Simulation summary

Task: estimate the r²SCAN result for the 24 In atoms in amorphous In-Ga-Zn oxide (In:Ga:Zn = 2:1:3) (defect-free, quenched sample 4) (remark: such values missed their lab check, which had only other elements; a learned potential made the glass).
Answer: ¹¹⁵In C_Q magnitude averaged over all sites 206 MHz, mean absolute value of C_Q (e²qQ/h) for ¹¹⁵In in the 11 InO5 polyhedra 216 MHz and mean absolute value of C_Q (e²qQ/h) for ¹¹⁵In in the 13 InO6 polyhedra 197 MHz

Task: estimate the HSE06 on r2SCAN geometries result for the 60 In atoms in amorphous In-Zn-O with In:Zn = 5:1 (defect-free, quenched sample 3) (remark: such values missed their lab check, which had only other elements; a learned potential made the glass).
Answer: ¹¹⁵In C_Q magnitude averaged over all sites 221 MHz, mean absolute value of C_Q (e²qQ/h) for ¹¹⁵In in the 28 InO5 polyhedra 224 MHz and mean absolute value of C_Q (e²qQ/h) for ¹¹⁵In in the 30 InO6 polyhedra 213 MHz

Q: What does r²SCAN give for the 36 In atoms in amorphous In-Ga oxide (In:Ga = 1:1) (defect-free, quenched sample 7) (remark: such values missed their lab check, which had only other elements; a learned potential made the glass)?
A: The ¹¹⁵In C_Q magnitude averaged over all sites is 217 MHz, the mean absolute value of C_Q (e²qQ/h) for ¹¹⁵In in the 16 InO5 polyhedra is 228 MHz and the mean absolute value of C_Q (e²qQ/h) for ¹¹⁵In in the 19 InO6 polyhedra is 203 MHz.